First-principles data

With PBEsol ΔSCF on r²SCAN+rVV10 geometries, we obtain for a B atom (in BCl2; bonded to 2 Cl, and to C of the surface) of reacted BCl3 (split into BCl2 (on C and Si) and Cl (on Si)) on adsorbate-free 4H-SiC(11-20) surface (at a coverage of 0.93/nm²) (remark: its lab check passed, but had no case like this; other products may be lower; less sure, as electrons probably drifted into a level that the hole pulls down) an E$_B$(B 1s) (adsorbate-free surface E$_{vac}$ = 0, calibrated to one experimental line) of 196.96 eV.

With r²SCAN+rVV10, we obtain for MgO(100), initially unterminated, after 5.7 O/nm² were exchanged for 2 Br each (1.41 nm² surface cell) (remark: a rebuilt layer, which a real surface needn't reach) a mean Bader charge on the unmodified surface, lifted Mg bonded to 5 added Br of 1.74 e, a ⟨q$_{Bader}$⟩ after modification, lifted surface Mg bonded to 5 added Br of 1.72 e, a Mg–O bond length before modification, averaged over the intact back bonds of raised surface Mg bonded to 5 added Br of 2.098 angstrom and a ⟨d(Mg–O)⟩ after modification (unbroken back bonds, lifted surface Mg bound to 5 added Br) of 2.058 angstrom.